DFT results

CaIrO3-type MgGeO3, Mo substituting for Ge (Mo_{Ge}), 1/6 substitution by PBEsol => net spin magnetic moment per cell 2 μ_B
Ca3Mn2O7 [Cmc21], Al substituting for Mn, 25% Al by TASK (remark: not the ground state) => net spin magnetic moment per cell 8 μ_B, maximum local spin moment 2.993 μ_B
FeAs2O [Pmc2_1, no. 26], neutral Cu interstitial (Cu_{i}), 32-atom supercell by rVV10 (remark: doubtful: the moment doesn't fit the electron count, so bands are partly filled on this k-mesh) => net spin magnetic moment per cell 0.632 μ_B, maximum local spin moment 2.856 μ_B
NaBa3RuO6 [R-3c, no. 167], Y substituting for Ba (Y_{Ba}), 1/12 substitution by r2SCAN+rVV10 (remark: not the ground state) => net spin magnetic moment per cell 11 μ_B, maximum local spin moment 1.655 μ_B
Bi2OS2 [Cmme], Sb substituting for S (4-fold site), 1 in 12 by rVV10 (remark: doubtful) => net spin magnetic moment per cell 0.254 μ_B, maximum local spin moment 0.084 μ_B
K2NaInI4 [P2/m], neutral K vacancy (site 1 of 2), 32-atom cell by PBEsol => net spin magnetic moment per cell 1 μ_B, maximum local spin moment 0.317 μ_B
Cs2BaThS4 [P2/m], As substituting for S (next to 1 Th), 25% As by LDA (remark: doubtful) => net spin magnetic moment per cell 0.335 μ_B, maximum local spin moment 0.169 μ_B
Sn2GeSi3N8 [R3m, no. 160], Bi substituting for Sn (Bi_{Sn}) (4-fold site), 1/4 substitution by TASK => net spin magnetic moment per cell 0.952 μ_B, maximum local spin moment 0.304 μ_B
LaAgSeTe [P21/c], Co substituting for Ag, 12.5% Co by r2SCAN => net spin magnetic moment per cell 2 μ_B, maximum local spin moment 1.887 μ_B
calcium titanate-type MgAl2O4, vanadium substituting for Al, 1/12 substitution by r2SCAN => net spin magnetic moment per cell 2 μ_B, maximum local spin moment 1.574 μ_B
NiWO4 [P2/c], Sb substituting for W, 25% Sb by PBEsol (remark: not the ground state) => net spin magnetic moment per cell 7 μ_B, maximum local spin moment 1.493 μ_B
orthorhombic La2CoO4, S substituting for O (S_{O}) (6-fold site), 1/16 substitution by HSE03 (remark: doubtful) => net spin magnetic moment per cell 8 μ_B